Calculated properties

MACE-MPA-0 (machine-learned potential) run on Ag3Ge (#187), (11-20) surface, 5.7 Å slab finished: γ_surf = 0.6 J m⁻²
PBEsol run on TaNbC2 (#187), (11-20) surface, 4.6 Å slab (remark: doubtful: it includes the strain energy of another functional's geometry) finished: γ_surf = 2.9 J m⁻²
PBE run on ReP3 (Pnma), (001) surface, 12.9 Å film finished: γ_surf = 1.9 J m⁻²
PBE run on CuPt-ordered InGaAs2 (R3m), (11-20) surface, 6.2 Å film (remark: doubtful: it includes the strain energy of another functional's geometry) finished: γ_surf = 0.5 J m⁻²
PBEsol run on TaTiC2 (#123), (1 1 0) surface, 4.4 Å slab (remark: doubtful: it includes the strain energy of another functional's geometry) finished: γ_surf = 2.1 J m⁻²
PBE run on ZrOs (Pm-3m), (110) surface, 13.9 Å film finished: γ_surf = 2.3 J m⁻²
SevenNet-l3i5 (machine-learned potential) run on TaTiB2 (#166), (10-10) surface, 5.6 Å slab finished: γ_surf = 2.0 J m⁻²
PET-MAD-S 1.6 (machine-learned potential) run on tetragonal magnesium dihydride, (0 0 1) surface, 12.0 Å slab finished: γ_surf = 0.8 J m⁻²
PBE run on B2AsSb (#160), (11-20) surface, 3.5 Å slab (remark: doubtful: it includes the strain energy of another functional's geometry) finished: γ_surf = 0.9 J m⁻²
LDA run on Au (I4/mmm), (100) surface, 8.5 Å film finished: γ_surf = 1.5 J m⁻² [experiment: Au (Fm-3m): mean surface energy = 1.4 J/m² (solid-vapor)]
PET-OMAD-S (machine-learned potential) run on CsCl-type CsI (Pm-3m), (110) surface, 9.9 Å film finished: γ_surf = 0.1 J m⁻²
PBEsol run on Ga3Al2As2Sb3 (Cm), (010) surface, 6.3 Å film finished: γ_surf = 0.7 J m⁻²
PBEsol run on ThCr2Si2-type BaPd2As2, (1 0 0) surface, 6.7 Å slab finished: γ_surf = 0.8 J m⁻²
PBEsol run on zinc-blende indium monoantimonide (#216), (1 1 0) surface, 11.5 Å slab finished: γ_surf = 0.4 J m⁻²
r2SCAN run on B1 zirconium(IV) carbide, (0 0 1) surface, 14.1 Å slab (remark: doubtful: it includes the strain energy of another functional's geometry) finished: γ_surf = 1.7 J m⁻² [experiment: ZrC (Fm-3m): mean surface energy = 0.9 J/m²]
PET-OMAD-S (machine-learned potential) run on zinc germanium dinitride (#160), (11-20) surface, 8.1 Å slab finished: γ_surf = 1.3 J m⁻²
PBEsol run on TiMoC (#156), (11-20) surface, 6.0 Å slab finished: γ_surf = 3.4 J m⁻²
PBEsol run on GeSi2C2Sn (#156), (11-20) surface, 7.1 Å slab (remark: doubtful: it includes the strain energy of another functional's geometry) finished: γ_surf = 1.0 J m⁻²
PBEsol run on FeCoNi (#156), (11-20) surface, 3.7 Å slab finished: γ_surf = 2.7 J m⁻²
LDA run on TaNbW2 (#15), (0 0 1) surface, 4.6 Å slab (remark: doubtful: it includes the strain energy of another functional's geometry) finished: γ_surf = 3.3 J m⁻²
rev-vdW-DF2 run on BaMgSi (#129), (1 0 0) surface, 6.9 Å slab (remark: doubtful: it includes the strain energy of another functional's geometry) finished: γ_surf = 0.9 J m⁻²
PBEsol run on SrCd2Sb2 (P-3m1), (11-20) surface, 9.6 Å film (remark: doubtful: it includes the strain energy of another functional's geometry) finished: γ_surf = 0.6 J m⁻²
r2SCAN run on La2ScAlO6 (#148), (11-20) surface, 11.1 Å slab (remark: doubtful: it includes the strain energy of another functional's geometry) finished: γ_surf = 1.3 J m⁻²
r2SCAN run on zinc-blende ZnTe, (1 1 0) surface, 8.7 Å slab finished: γ_surf = 0.3 J m⁻² [experiment: surface energy = 0.56 J/m² ((110) face, fracture energy, fracture experiments)]
PET-OMat-S (machine-learned potential) run on rock-salt BaS (Fm-3m), (110) surface, 13.7 Å film finished: γ_surf = 0.6 J m⁻²
PET-OMat-S (machine-learned potential) run on wurtzite beryllium monoxide (#186), (10-10) surface, 7.0 Å slab finished: γ_surf = 1.3 J m⁻²
PBE run on Ge3C (R3m), (11-20) surface, 5.5 Å film finished: γ_surf = 0.6 J m⁻²
PET-OMat-S (machine-learned potential) run on MoRuNi (C2/m), (100) surface, 9.3 Å film finished: γ_surf = 2.4 J m⁻²
PBEsol run on D019 Fe3Ga, (0001) surface, 6.2 Å slab finished: γ_surf = 2.2 J m⁻²
SevenNet-0+D3(BJ) (machine-learned potential) run on Al5P3As2 (R3m), (11-20) surface, 7.9 Å film finished: γ_surf = 1.0 J m⁻²
PBE run on NaLiGaH2 (#107), (1 1 0) surface, 8.5 Å slab finished: γ_surf = 0.2 J m⁻²
PBE run on Pt2GeSi (Pmn21), (100) surface, 7.2 Å film (remark: doubtful: it includes the strain energy of another functional's geometry) finished: γ_surf = 1.3 J m⁻²